Calculated properties

Formula	System	Functional	Remark	Lowest principal static permittivity	Middle principal static permittivity	Highest principal static permittivity
GdScO3 in its perovskite form	film with +2% biaxial strain in the (111) plane, P21/c symmetry, pseudocubic frame with a ≤ b ≤ c, single-domain state at constant strain and 0 K	DFT (PBEsol)	not checked against measurements	22.4	25.5	30.7
Ruddlesden-Popper-type Sr5Ti4O13 with barium substituting for 2 of the strontium atoms in 2 formula units	lowest arrangement found, stress-free, space group Aea2, the ideal Ruddlesden-Popper cell's axes a ≤ b, single domain at 0 K and fixed strain	DFT (LDA)	the same calculation in r2SCAN+rVV10 missed its lab check; a very soft mode makes the permittivity uncertain along one axis; functionals disagree on whether it's polar; the cell is polar, so this may be a frozen ferroelectric's response	47.9	730	1030